DFT results

## carbon interstitial close to the amorphous SiO<sub>2</sub>/amorphous InGaZnO<sub>4</sub> interface, d = 1.4 Å into a-InGaZnO<sub>4</sub> (interface 2), coordination 1 Ga + 2 O for charge +2 and 2 O + 1 Zn for charge 0
r²SCAN results
remark: one site in one model; one charge is only metastable; the glass itself may hold the carrier; includes a wider rearrangement of the stack; not converged with the cell's size; the same calculation in HSE06 missed its lab check
(+2/+1) charge transition level above the VBM of amorphous InGaZnO<sub>4</sub>: 2.16 eV

## O vacancy decorated with 2 H atoms near the amorphous La<sub>2</sub>O<sub>3</sub>/amorphous HfO<sub>2</sub> interface, within non-crystalline HfO<sub>2</sub>, 0.5 Å from interface no. 1
r²SCAN results
remark: one site in one model; the glass itself may hold the carrier; the same calculation in HSE06 missed its lab check
(0/-2) charge transition level above the VBM of amorphous La<sub>2</sub>O<sub>3</sub>: 3.59 eV